DFT results

Task: estimate the PBEsol ΔSCF on r2SCAN+rVV10 geometries result for a C atom (in CH3Si; bonded to 3 H and Si) of reacted SiMeCl3 (split into CH3Si (on Mo) and 3 × Cl (on Mo)) on adsorbate-free Mo (110) facet (coverage = 0.89/nm2) (remark: not checked against measurements; other products may be lower).
Answer: core-level C 1s binding-energy shift (relative to C bonded to 3 H and Si in gaseous SiMeCl3, after adding the adsorbate-free surface's work function) -2.08 eV

Task: estimate the r2SCAN ΔSCF on r2SCAN+rVV10 geometries result for a C atom (in COS; bonded to O and S, and to O of the surface) of reacted COS (turned into CHO2S (with OH from the slab, on Hf)) on hydroxylated monoclinic HfO2(-111), with 2.3 terminal OH and 2.3 bridging OH per nm² (coverage 0.76 per nm²) (remark: not checked against measurements; other products may be lower; less sure, as electrons probably drifted into a level that the hole pulls down).
Answer: C 1s CLS vs. gaseous COS (C site bonded to O and S) -1.20 eV and final-state contribution to the C 1s core-level shift vs. gas-phase COS C bonded to O and S -2.04 eV

Task: estimate the all-electron r2SCAN ΔSCF on r2SCAN+rVV10 geometries result for a C atom (bonded to 3 H and C; one of 3 alike) of gaseous (tert-butyl)phosphine (PH2(tBu)) (in the isolated-molecule limit).
Answer: C 1s BE shift from C with 4 bonded H neighbors in CH₄ vapor -0.32 eV

Task: estimate the PBEsol ΔSCF on r2SCAN+rVV10 geometries result for a C atom (bonded to 3 H and S) of intact adsorbed MeSH on pristine monoclinic ZrO₂(1̄11) (coverage = 0.75/nm2) (remark: not checked against measurements; at best metastable, as a reacted form is lower).
Answer: core-level C 1s binding-energy shift (relative to C bonded to 3 H and S in gaseous MeSH) -0.80 eV

Task: estimate the PBEsol ΔSCF on r2SCAN+rVV10 geometries result for a C atom (in C2H7GaN; bonded to 2 H, C and Ga) of the adsorbed product of the step O-GaEt2* + NH3 → O-GaEt(NH2)* + C2H6 (earlier: GaEt3 binds at O-H and loses Et as C2H6) on α-cristobalite SiO2(101) with 4.9 single silanols per nm² (coverage 0.61 per nm²) (remark: not checked against measurements; the product may have lower forms).
Answer: core-level C 1s binding-energy shift relative to C bonded to 2 H, C and Ga in gaseous GaEt3 0.44 eV

Q: What does r2SCAN ΔSCF on r2SCAN+rVV10 geometries give for a C atom (in a molecule with no bond to the surface; bonded to O and Co; one of 6 alike) of intact adsorbed dicobalt hexacarbonyl tert-butylacetylene on hydroxylated α-Al₂O₃(0001) (15.3 bridging OH/nm²) (coverage = 0.73/nm2) (remark: not checked against measurements; less sure, as electrons probably drifted into a level that the hole pulls down)?
A: The core-level C 1s binding-energy shift (relative to C bonded to O and Co in gaseous CCTBA, a mean over 6 such atoms) is -0.93 eV and the final-state (screening) part of the C 1s shift (relative to C bonded to O and Co in gaseous CCTBA, a mean over 6 such atoms) is -0.71 eV.

Q: What does HSE06 ΔSCF on r2SCAN+rVV10 geometries give for a C atom (bonded to 3 H and Al; one of 3 alike) of intact adsorbed AlMe3 on AlN(101̄0) with one OH adsorbed at each top-layer Al site and one H at each top-layer N site (coverage = 1.08/nm2) (remark: not checked against measurements; the surface is metastable, as it has a lower form)?
A: The ΔEB(C 1s) relative to gaseous Me3Al (reference C bound to 3 H and Al) is -1.97 eV.

Q: What does r2SCAN ΔSCF on r2SCAN+rVV10 geometries give for a C atom (in C12H29N3Ta; bonded to N and 3 C) of the adsorbed product of the step N-H* + Ta(NtBu)(NEt2)3 → N-Ta(NtBu)(NEt2)2* + HNEt2 on β-Si₃N₄(0001) slab terminated by 6.0 NH₂ and 6.0 NH per square nanometer of surface (coverage = 0.67/nm2) (remark: not checked against measurements; the product may have lower forms)?
A: The core-level C 1s binding-energy shift (relative to C bonded to N and 3 C in gaseous Ta(NtBu)(NEt2)3) is -0.69 eV, the initial-state part of the C 1s shift (relative to C bonded to N and 3 C in gaseous Ta(NtBu)(NEt2)3) is 0.04 eV and the final-state (screening) part of the C 1s shift (relative to C bonded to N and 3 C in gaseous Ta(NtBu)(NEt2)3) is -0.73 eV.

Q: What does r2SCAN ΔSCF on HSE06 geometries give for a C atom (bonded to 1 C at 1.65 Å and 3 Si at 1.88 to 1.95 Å; 1.2 Å from the defect's centre; 1.3 Å into the 4H-SiC from the interface at the Si face (0001) of 4H-SiC) at a regular C-C bond with added 2 H (charge +2; 0.1 Å into the 4H-SiC from the interface at the Si face (0001) of 4H-SiC) in a stack of SiO₂ on 4H-SiC(0001) and (000-1) (model 4) (remark: atoms' shifts narrowly missed their lab check; one small model of the interface; a bond of the stack has broken; the named bond stays whole, and another breaks)?
A: The C 1s BE shift vs. the same atom without the defect is 1.09 eV.

Q: What does PBEsol ΔSCF on r2SCAN+rVV10 geometries give for a C atom (bonded to 3 H and S) of intact adsorbed MeSH on pristine anatase TiO₂(101) (coverage = 0.86/nm2) (remark: not checked against measurements)?
A: The core-level C 1s binding-energy shift (relative to C bonded to 3 H and S in gaseous MeSH) is -0.60 eV.

Task: estimate the PBEsol ΔSCF on r2SCAN geometries result for carbon on the silicon site neighboring a phosphorus substitutional on silicon (CSi–PSi) in 4H-silicon carbide (4H polytype, charge -1, on the Si site with 4 C at 1.88 to 1.89 Å, atom: C with 1 P at 1.70 Å and 2 Si at 1.81 to 1.82 Å, 1.7 Å from the defect) (remark: such values missed their lab check).
Answer: C 1s XPS chemical shift vs. the equivalent site in the defect-free crystal -1.28 eV and C 1s core-level shift with respect to the site-averaged pristine bulk value -1.31 eV

Task: estimate the RPBE ΔSCF on r2SCAN+rVV10 geometries result for a C atom (bonded to 2 H and 2 C; one of 2 alike) of intact adsorbed BuNH2 on adsorbate-free Cu (111) facet (coverage = 1.14/nm2) (remark: not checked against measurements; the hole is probably overscreened in this small cell).
Answer: core-level C 1s binding-energy shift (relative to C bonded to 2 H and 2 C in gaseous BuNH2, a mean over 2 such atoms, after adding the adsorbate-free surface's work function) -0.67 eV